Computed values

At the r2SCAN+rVV10 level, a free-standing Hf₀.₅Zr₀.₅O₂ slab (parent phase: polar orthorhombic Pca21, orientation: (100), cation layers: 8) (polar axis ∥ c, alternating Hf/Zr planes, relaxed in-plane cell, as-cut areas, clean, +/− faces from as-cut P) (remark: not checked against measurements; the film left that phase as it relaxed, and what it became depends on the search) shows an average bond length in cation layer 7 from the positive polar surface of 2.119 Å and an average bond length in cation layer 8 from the positive polar surface of 2.068 Å.
According to r2SCAN+rVV10, a free-standing (101) film of 8 cation layers cut from polar orthorhombic (Pca21) HfO2 (polar axis c, with 1 × (NH2⁻ added on the positive face and H⁺ added on the negative face) per 36 Å² cell) (remark: not checked against measurements) has an average bond length in cation layer 7 from the positive polar surface of 2.124 Å and an average bond length in cation layer 8 from the positive polar surface of 2.065 Å.
According to r2SCAN+rVV10, a free-standing (100) slab of tetragonal (P42/nmc) ZrO₂ with 16 cation layers (indexing cell: 3.6 × 3.6 × 5.2 Å, adsorbates: none) (remark: not checked against measurements) has an average bond length in cation layer 7 from the surface (averaged over both surfaces) of 2.154 Å and an average bond length in cation layer 8 from the surface (averaged over both surfaces) of 2.157 Å.